Computed values

MnPd2Zn (space group I4/mmm) by r²SCAN, from the Fermi surface => mean intraband plasma frequency 3.55 eV
ThIn (space group Pbcm) by r²SCAN, from the Fermi surface => mean intraband plasma frequency 2.48 eV
Y2Mg2Ru (space group I4/mmm) by r²SCAN+rVV10, from the Fermi surface => mean intraband plasma frequency 4.51 eV
Y2Mo3Sn4 (space group Immm) by PBEsol, from the Fermi surface => mean intraband plasma frequency 2.85 eV